Simulation summary

[PBEsol] CaSc2Cu9 (C2/m, no. 12), neutral scandium antisite on the copper site (Sc_Cu) (site 3 of 3), 36-atom cell (remark: doubtful: the k-mesh, or the interpolation on it, may be too coarse): density of states within about 0.4 eV of the Fermi level = 0.627 states/eV per atom
[MS2] NiAl6 (P-1, no. 2): density of states within about 0.4 eV of the Fermi level = 0.366 states/eV per atom
[r²SCAN] NbRuN (P4/nmm): density of states within about 0.4 eV of the Fermi level = 0.612 states/eV per atom, shear modulus (Hill average) = 155.8 GPa, Young's modulus (Hill average) = 398.1 GPa, elastic constant C11 = 521.9 GPa, elastic constant C12 = 260.4 GPa, elastic constant C13 = 175.0 GPa
[r2SCAN+SOC] CaRuZn (C2/m, no. 12), magnesium substitutional on calcium (Mg_Ca), 1 in 12: density of states within about 0.4 eV of the Fermi level = 0.564 states/eV per atom
[AM05] YBiSe (P4/nmm, no. 129) (remark: doubtful: the k-mesh, or the interpolation on it, may be too coarse): density of states within about 0.4 eV of the Fermi level = 0.146 states/eV per atom
[r2SCAN+rVV10] TaTiCo3Ru3 (Pm, no. 6): density of states within about 0.4 eV of the Fermi level = 1.151 states/eV per atom
[HSE06] Co2Al5 (P6_3/mmc, no. 194), lead substitutional on cobalt (Pb_Co) (12-fold site), 1 in 8: density of states within about 0.4 eV of the Fermi level = 0.292 states/eV per atom
[r2SCAN+rVV10] Ti6CoSb2 (P-62m, no. 189): density of states within about 0.4 eV of the Fermi level = 0.909 states/eV per atom